DFT results

Q: What does r2SCAN+rVV10 give for a (101) slab of orthorhombic SrInBi (space group Pnma)?
A: The work function is 3.31 eV.

Q: What does r²SCAN give for the (311) surface of AsTe (space group Fm-3m)?
A: The work function is 4.39 eV.

Q: What does r2SCAN+D4 give for a (0001) slab of rhombohedral As₃Se₄ (space group R3̄m)?
A: The work function is 4.49 eV.

Task: estimate the r²SCAN result for the (112) surface of Ni6SnSi (space group P4/mmm).
Answer: work function 4.84 eV

Task: estimate the r²SCAN result for a (100) slab of tetragonal TaRh (space group P4/mmm).
Answer: work function 4.14 eV

Task: estimate the r2SCAN+rVV10 result for a (202̄1) slab of hexagonal CaNi₃Al₂ (space group P6/mmm) (no spin).
Answer: work function 3.91 eV

Q: What does r²SCAN give for a (311) slab of monoclinic Sc₅Se₂ (space group C2/c)?
A: The work function is 3.25 eV.

Q: What does r²SCAN give for the (102) surface of Sr5Si3 (space group I4/mcm)?
A: The work function is 2.67 eV.

Task: estimate the r²SCAN result for a (102) slab of orthorhombic CaZn₂Ga (space group Pnma).
Answer: work function 2.96 eV

Q: What does r²SCAN give for a (011̄2) slab of rhombohedral Nb₄Au (space group R3̄m)?
A: The work function is 3.67 eV.

Q: What does r2SCAN+rVV10 give for a (100) slab of cubic Ag₃ZrTe₄ (space group P4̄3m)?
A: The work function is 5.10 eV.

Q: What does r²SCAN give for the (211) surface of Zr2NbGe2 (space group P4/mbm)?
A: The work function is 3.98 eV.

Q: What does r²SCAN give for the (110) surface of Ti2NbGa (space group Cmcm)?
A: The work function is 4.03 eV.

Q: What does r²SCAN give for a (001) slab of tetragonal ScTiAs (space group I4/mmm)?
A: The work function is 2.54 eV.

Q: What does r²SCAN give for a (201) slab of beta1-NiZn (space group P4/mmm) (no spin)?
A: The work function is 4.36 eV.

Task: estimate the r²SCAN result for a (101̄0) slab of hexagonal InMo₃Te₃ (space group P6₃/m).
Answer: work function 3.99 eV

Task: estimate the r²SCAN result for a (311) slab of tetragonal Sc₂Ir₅SiB₂ (space group P4/mbm).
Answer: work function 4.51 eV

Q: What does r2SCAN+rVV10 give for a (0001) slab of trigonal NbSeS (space group P3̄m1) (another cut)?
A: The work function is 5.92 eV.

Q: What does r²SCAN give for the (100) surface of V3Te (space group Pm-3n)?
A: The work function is 3.73 eV.

Q: What does r²SCAN give for a (101̄4) slab of rhombohedral ScMoN₂ (space group R3̄m)?
A: The work function is 2.39 eV.

Task: estimate the r2SCAN+rVV10 result for a (001) slab of orthorhombic TaNiB₂ (space group Pnma) (no spin).
Answer: work function 4.94 eV

Q: What does r²SCAN give for a (112̄0) slab of trigonal Ti₃Ni₄Ga₂ (space group P3̄m1) (no spin)?
A: The work function is 4.28 eV.

Task: estimate the r²SCAN result for a (010) slab of orthorhombic SrMg₂Pd (space group Cmcm).
Answer: work function 2.49 eV

Task: estimate the r²SCAN result for the (111) surface of Pd5GaP (space group P4/mmm).
Answer: work function 4.81 eV

Task: estimate the r2SCAN+rVV10 result for a (111) slab of L21 Co₂FeGe.
Answer: work function 4.74 eV

Q: What does r²SCAN give for a (210) slab of orthorhombic NbFeP (space group Pnma) (no spin)?
A: The work function is 4.35 eV.

Task: estimate the r²SCAN result for the (100) surface of Hf3Pb (space group I4/mmm).
Answer: work function 3.93 eV

Q: What does r²SCAN give for a (331) slab of cubic LiPdAl₂ (space group Fm3̄m)?
A: The work function is 3.70 eV.

Q: What does r²SCAN give for a (101) slab of tetragonal KCd₂Ge₂ (space group I4/mmm)?
A: The work function is 2.69 eV.

Q: What does r²SCAN give for a (131) slab of monoclinic Sc₆Se₅S (space group C2/m)?
A: The work function is 2.93 eV.

Task: estimate the r²SCAN result for the (201) surface of LaPd2Au (space group P4/mmm).
Answer: work function 3.47 eV

Q: What does r²SCAN give for a (310) slab of tetragonal DyCu₄Al₈ (space group I4/mmm)?
A: The work function is 4.25 eV.